| Compound | System | Functional | Remark | Ga 1s binding energy shift without final-state effects, relative to the Ga average in the defect-free film [eV] | Initial-state Ga 1s core-level shift (CLS) from the same atom's binding energy in the pristine structure [eV] |
|---|---|---|---|---|---|
| amorphous InGaZnO4 (cooled at 3 K/ps) | Ga atom (bonded to 4 O; 3.93 Å from the defect) at an O vacancy holding one H (charge +1; as H on metal; the missing O was bonded to 1 In, 1 Ga and 2 Zn; nearest metals Zn at 1.8 Å, In at 2.2 Å, Zn at 2.3 Å, Zn at 3.0 Å and Ga at 3.1 Å) | r2SCAN | not checked against measurements; a learned potential made the glass; without the cell's charged background, about 0.2 eV higher per unit of positive charge; with the core hole its sign may differ | -0.19 | -0.03 |